Calculated properties

1. a free-standing (110) film of 2 cation layers cut from tetragonal (P42/nmc) Hf0.5Zr0.5O2, indexed on a 3.6 × 3.6 × 5.2 Å cell, Hf and Zr in alternate planes, in-plane lattice relaxed, with areas as cut, bare, held to its symmetry: r²SCAN+rVV10 (remark: not checked against measurements; the film left that phase as it relaxed, and what it became depends on the search) mean bond length in cation plane 1 from each surface, averaged over both sides 2.110 Å